With r2SCAN on r2SCAN+rVV10 geometries, we obtain for reacted Mo(CO)6 (split into C5MoO5 (on Ni) and CO (on Ni)) on bare Ni(111) slab (adsorbed at a surface density of 1.20 × 10¹⁴ per cm²) (remark: other products may be lower) a work function after adsorption of 5.57 eV. With r2SCAN on r2SCAN+rVV10 geometries, we obtain for reacted SbI3 (split into Sb (on Cu) and 3 × I (on Cu)) on bare Cu(111) slab (adsorbed at a surface density of 1.14 × 10¹⁴ per cm²) (remark: other products may be lower) a work function after adsorption of 4.73 eV. Calculations on intact adsorbed CF3COOH on clean (100) facet of the cubic polymorph of TaN (distorted structure) (adsorbed at a surface density of 0.65 × 10¹⁴ per cm²) with r2SCAN on r2SCAN+rVV10 geometries (remark: the thin slab distorts; the surface is metastable, as it has a lower form) yield a work function after adsorption of 3.81 eV. Calculations on intact adsorbed hexafluoroacetylacetone (enol) on bare Ta(110) slab (adsorbed at a surface density of 0.81 × 10¹⁴ per cm²) with r2SCAN on r2SCAN+rVV10 geometries yield a work function after adsorption of 4.78 eV.